PET-OMAD-S (machine-learned potential) gives a TiW(110) slab (Cmme) (5.1 Å thick layer) a surface energy of 2.77 J/m2.
BEEF-vdW gives a potassium hexabromoiridate(111) slab (Fm-3m) (5.9 Å thick layer) (remark: doubtful: it includes the strain energy of another functional's geometry) a surface energy of 0.13 J/m2.